First-principles data

revPBE predicts that RuNiAl2 (P4/mmm) has a density of states within about 0.2 eV of the Fermi level of 0.344 states/eV per atom and a mean Fermi velocity of 5.329 10⁵ m/s.
optB88-vdW gives NaLaHf2O6 (P4/mmm) (remark: doubtful: it includes the strain energy of another functional's geometry) an energy of formation of -3.6 eV per atom.